First-principles data

Q: What does PBEsol give for rubidium replacing radium in radium arsenide (RaAs3) (C2/m) (on 1 of 8 sublattice sites)?
A: The density of states within about 0.4 eV of the Fermi level is 0.138 states/eV per atom.

Task: estimate the LDA result for germanium replacing gallium (4-fold site) in intermetallic Ca2Ag4ZnGa3 (C222) (on 1 of 9 sublattice sites).
Answer: density of states within about 0.4 eV of the Fermi level 0.461 states/eV per atom

Q: What does HSE06 give for scandium replacing zirconium in intermetallic Zr6GaBi (Pm-3) (on 1 of 24 sublattice sites)?
A: The density of states within about 0.4 eV of the Fermi level is 0.928 states/eV per atom.

Task: estimate the r2SCAN+SOC result for neutral germanium on the nitrogen site (site 2 of 2) in Zr8Ge2C3N3 (P-3m1) (simulation box of 48 atoms).
Answer: density of states within about 0.4 eV of the Fermi level 0.292 states/eV per atom

Q: What does r²SCAN give for intermetallic Ni3Au2Zn3 (P-4m2)?
A: The density of states within about 0.4 eV of the Fermi level is 0.538 states/eV per atom.

Q: What does HSE06 give for nickel replacing cobalt in intermetallic Ru6CoAg (P4/mmm) (on 1 of 4 sublattice sites)?
A: The density of states within about 0.4 eV of the Fermi level is 0.871 states/eV per atom.

Task: estimate the PBEsol result for Ba2SrRuSb2O6 (P-3m1).
Answer: density of states within about 0.4 eV of the Fermi level 0.365 states/eV per atom

Task: estimate the HSEsol result for tin replacing aluminum in indium aluminum telluride (InAlTe3) (R3m) (on 1 of 7 sublattice sites).
Answer: density of states within about 0.4 eV of the Fermi level 0.173 states/eV per atom

Task: estimate the r²SCAN result for ruthenium replacing iridium (site 3 of 3) in intermetallic La2ScIr4Ga3 (C222) (on 1 of 12 sublattice sites).
Answer: density of states within about 0.4 eV of the Fermi level 0.520 states/eV per atom

Q: What does r2SCAN+rVV10 give for intermetallic VNi (P4/nmm)?
A: The density of states within about 0.4 eV of the Fermi level is 0.852 states/eV per atom.

Q: What does TM give for silver replacing zinc (site 3 of 3) in intermetallic Y2Au3Zn4Al (P-4m2) (on 1 of 16 sublattice sites)?
A: The density of states within about 0.4 eV of the Fermi level is 0.477 states/eV per atom.

Q: What does PBEsol give for strontium replacing barium (site 2 of 2) in barium bismuth oxide (Ba2Bi2O7) (Imma) (on 1 of 8 sublattice sites) (remark: doubtful: the average over energy may be far from the value at the Fermi level itself, and can even change the other way)?
A: The density of states within about 0.4 eV of the Fermi level is 0.167 states/eV per atom.

Task: estimate the r²SCAN result for lanthanum replacing strontium (12-fold site) in intermetallic Ba11Sr3 (C2/m) (on 1 of 6 sublattice sites).
Answer: density of states within about 0.4 eV of the Fermi level 1.743 states/eV per atom

Q: What does r²SCAN give for intermetallic Cr2Al3 (P4_132)?
A: The density of states within about 0.4 eV of the Fermi level is 0.716 states/eV per atom.

Task: estimate the MS-B86bl result for tantalum palladium selenide (Ta2PdSe6) (C2/m).
Answer: density of states within about 0.4 eV of the Fermi level 0.162 states/eV per atom

Task: estimate the PBEsol result for the neutral hafnium vacancy in intermetallic Hf3Zr3NiBi2 (P31m) (simulation box of 27 atoms).
Answer: density of states within about 0.4 eV of the Fermi level 0.823 states/eV per atom

Task: estimate the r2SCAN+SOC result for GeSi13C2 (Cm).
Answer: density of states within about 0.4 eV of the Fermi level 0.083 states/eV per atom

Q: What does PBEsol give for a neutral Pd vacancy (12-fold site) in Pd5SnSi (P4/mmm) (28-atom cell)?
A: The density of states within about 0.4 eV of the Fermi level is 0.245 states/eV per atom.

Task: estimate the r2SCAN+SOC result for phosphorus replacing tellurium in Sc2TeSe (R3m) (on 1 of 7 sublattice sites).
Answer: density of states within about 0.4 eV of the Fermi level 0.404 states/eV per atom

Q: What does r²SCAN give for sulfur replacing nitrogen (next to 3 Ti and 3 Zr) in zirconium titanium vanadium nitride (ZrTi2VN4) (R-3m) (on 1 of 16 sublattice sites)?
A: The density of states within about 0.4 eV of the Fermi level is 0.476 states/eV per atom, the spin polarisation near the Fermi level is 23.84 %, the net spin moment of the cell is 5.107 μB and the largest spin moment on one atom is 1.542 μB.

Q: What does r²SCAN give for lead replacing tantalum in intermetallic TaNbW4 (P-3m1) (on 1 of 6 sublattice sites)?
A: The density of states within about 0.4 eV of the Fermi level is 0.480 states/eV per atom.

Task: estimate the r2SCAN+D3(BJ) result for Ga substituting for Pt (site 3 of 3) in La2Pt4Al3Si (C222) (1 in 12).
Answer: density of states within about 0.4 eV of the Fermi level 0.524 states/eV per atom

Q: What does vdW-DF2 give for PtB2 (Pmmn)?
A: The density of states within about 0.4 eV of the Fermi level is 0.311 states/eV per atom.

Q: What does r²SCAN give for a neutral P vacancy in SrCuP (P-6m2) (24-atom cell)?
A: The density of states within about 0.4 eV of the Fermi level is 0.312 states/eV per atom.

Task: estimate the MS-PBEl result for antimony replacing copper in Ag2CuSiS4 (I-4) (on 1 of 4 sublattice sites).
Answer: density of states within about 0.4 eV of the Fermi level 0.470 states/eV per atom

Task: estimate the SG4 result for silicon replacing indium in fluorite-type PtIn2 (on 1 of 16 sublattice sites).
Answer: density of states within about 0.4 eV of the Fermi level 0.407 states/eV per atom

Q: What does HSE06+D3(BJ) give for bismuth replacing tellurium (site 2 of 3) in Zr2Ti2Se5Te3 (P1) (on 1 of 9 sublattice sites)?
A: The density of states within about 0.4 eV of the Fermi level is 0.280 states/eV per atom.

Task: estimate the HSE06 result for intermetallic NiCu6 (P-1).
Answer: density of states within about 0.4 eV of the Fermi level 0.284 states/eV per atom

Task: estimate the AM05 result for Ge4Si9C (Cm).
Answer: density of states within about 0.4 eV of the Fermi level 0.080 states/eV per atom

Q: What does PBEsol give for intermetallic LaRhSn (P31m)?
A: The density of states within about 0.4 eV of the Fermi level is 0.616 states/eV per atom.

Task: estimate the MS-B86bl result for vanadium gallium boride (V2GaB) (R3m).
Answer: density of states within about 0.4 eV of the Fermi level 0.476 states/eV per atom

Task: estimate the r2SCAN+rVV10 result for bismuth replacing antimony in lanthanum cobalt antimonide (La3Co3Sb) (P6_3/m) (on 1 of 4 sublattice sites) (remark: doubtful: the cells may differ in a second way, such as a distortion that only some of them made, so their differences needn't come from the stated change).
Answer: density of states within about 0.4 eV of the Fermi level 0.841 states/eV per atom, spin polarisation near the Fermi level -34.94 %, net spin moment of the cell 10.85 μB and largest spin moment on one atom 1.679 μB